Calculated properties

Rb2SiOS2 (space group C2/m) was studied in r²SCAN+rVV10 shifted to the HSE06 gap, where its refractive index for 589 nm light polarised parallel to the b-axis equals 1.73, its refractive index (589 nm, 58° from c) equals 1.79 and its refractive index at 589 nm for light polarized at 18° to a equals 1.91.

TbNaSi2O6 (space group No. 2) was studied in r²SCAN shifted to the HSE06 gap, where its refractive index for 589 nm light polarised at an angle of 35° to the b-axis equals 1.59, its refractive index (589 nm, 7° from c) equals 1.60 and its refractive index at 589 nm nearly parallel to a* equals 1.61.

HoNaCl4 (space group No. 13) was studied in r²SCAN+rVV10 shifted to the HSE06 gap, where its refractive index at 589 nm for light polarized at 38° to a equals 1.71, its refractive index for 589 nm light polarised parallel to the b-axis equals 1.73 and its refractive index (589 nm, 39° from c) equals 1.74.

Within r²SCAN+rVV10 shifted to the HSE06 gap, In3SbS6 (space group No. 11) is found to have a refractive index (589 nm, 33° from c) of 3.17, a refractive index at 589 nm for light polarized at 57° to a of 3.31 and a refractive index for 589 nm light polarised parallel to the b-axis of 3.48.

Within r²SCAN shifted to the HSE06 gap, Ca3K2F8 (space group No. 12) is found to have a n(589 nm) for E ⊥ bc of 1.36, an index of refraction along c at a wavelength of 589 nm of 1.38 and a refractive index for 589 nm light polarised parallel to the b-axis of 1.38.

HfBeCs2S4 (space group No. 70) was studied in r²SCAN+rVV10 shifted to the HSE06 gap, where its refractive index for 589 nm light polarised parallel to the a-axis equals 2.14, its refractive index for 589 nm light polarised parallel to the b-axis equals 2.00 and its index of refraction along c at a wavelength of 589 nm equals 1.98.

Within r²SCAN+rVV10 shifted to the HSE06 gap, TlRb2CsCl6 (space group No. 148) is found to have a no(589 nm) of 1.71 and an index of refraction along c at a wavelength of 589 nm of 1.70.

K2BiCO7P (space group No. 11) was studied in r²SCAN shifted to the HSE06 gap with spin–orbit coupling, where its refractive index at 589 nm for light polarized at 34° to a equals 1.68, its refractive index for 589 nm light polarised parallel to the b-axis equals 1.70 and its refractive index (589 nm, 35° from c) equals 1.74.

Within r²SCAN+U+rVV10 shifted to the HSE06 gap, SrPbMnCl6 (space group P-31c) is found to have a no(589 nm) of 1.90 and an index of refraction along c at a wavelength of 589 nm of 1.87.

Within r²SCAN shifted to the HSE06 gap, BaScF5 (space group C2/c) is found to have a refractive index for 589 nm light polarised parallel to the a-axis of 1.57, an index of refraction along c at a wavelength of 589 nm of 1.58 and a refractive index for 589 nm light polarised parallel to the b-axis of 1.60.

Within r²SCAN shifted to the HSE06 gap, Al2TeS4 (space group No. 87) is found to have a no(589 nm) of 2.96 and an index of refraction along c at a wavelength of 589 nm of 2.21.

C32H28N4NiO8 (space group No. 2) was studied in r²SCAN+rVV10 shifted to the HSE06 gap, where its refractive index (589 nm, 23° from c) equals 1.60, its refractive index for 589 nm light polarised at an angle of 41° to the b-axis equals 1.80 and its refractive index at 589 nm for light polarized at 28° to a equals 1.93.